At the DFT-r2SCAN level, the Ca vacancy in the terminating Ca layer of C15-structured Al2Ca(100) (bulk-truncated surface, most stable termination) (remark: not checked against measurements; this ideal face wouldn't be stable in equilibrium) shows a Vineyard attempt frequency (along the faster of two perpendicular surface axes) of 21 THz and a magnitude of the saddle's imaginary frequency (along the faster of two perpendicular surface axes) of 1.4 THz.
According to DFT-r2SCAN, the Rh adatom on Si-terminated MnP-type RhSi(011) (ideal cut, lowest-energy termination) (remark: not checked against measurements; may include the magnetism of the slab's underside; uses lower magnetic states in which it wasn't relaxed) has an attempt frequency ν0 (Vineyard) across [100] of 6.6 THz and a magnitude of the imaginary frequency at the saddle point, across [100] of 2.3 THz.
According to DFT-r2SCAN, surface V_Ru on RuSi(211) (CsCl prototype, Ru/Si termination) (ideal, unreconstructed surface) (remark: not checked against measurements; may include the magnetism of the slab's underside; uses lower magnetic states in which it wasn't relaxed; this ideal face wouldn't be stable in equilibrium) has a Vineyard pre-exponential factor of the jump rate along [01-1] of 6.9 THz and a ν_imag at the saddle point (magnitude), along [01-1] of 2.5 THz.
According to DFT-r2SCAN, the Cu vacancy on Al-terminated C2/m CuAl(11-1) (lowest-energy (1×1) reconstruction found, cell with β = 125°) (remark: not checked against measurements; its lowest form is Al vacancy plus Al on Cu's site; a lower path may exist; this form of the face wouldn't be stable in equilibrium) has a Vineyard pre-exponential factor of the jump rate along [1-10] of 22 THz and a ν_imag at the saddle point (magnitude), along [1-10] of 1.9 THz.
At the DFT-r2SCAN level, the Cu vacancy on fcc Cu(210) (ideal cut) (remark: not checked against measurements; this ideal face wouldn't be stable in equilibrium) shows an attempt frequency ν0 (Vineyard) across [001] of 4.5 THz and a magnitude of the imaginary frequency at the saddle point, across [001] of 1.6 THz.
According to DFT-r2SCAN, the Sc vacancy on Al/Sc-terminated C15 Al2Sc(110) (bulk-truncated surface, most stable termination) (remark: not checked against measurements; uses lower magnetic states in which it wasn't relaxed; this ideal face wouldn't be stable in equilibrium) has a Vineyard pre-exponential factor of the jump rate along [-110] of 15 THz and a ν_imag at the saddle point (magnitude), along [-110] of 3.0 THz.
According to DFT-r2SCAN, a vacancy on the Al sublattice at the Al-terminated (112) facet of D0_22-ordered Al3Hf (surface reconstructed within the as-cleaved cell, lowest-energy structure found) (remark: not checked against measurements; its lowest form is Hf vacancy plus Hf on Al's site) has an attempt frequency ν0 (Vineyard) across [11-1] of 3.6 THz and a magnitude of the imaginary frequency at the saddle point, across [11-1] of 3.3 THz.
According to DFT-r2SCAN, the Si adatom on the Lu-terminated LuSi(010) surface (CrB structure) (bulk-truncated surface, most stable termination) (remark: not checked against measurements; this ideal face wouldn't be stable in equilibrium) has an attempt frequency ν0 (Vineyard) across [001] of 20 THz and a magnitude of the imaginary frequency at the saddle point, across [001] of 2.4 THz.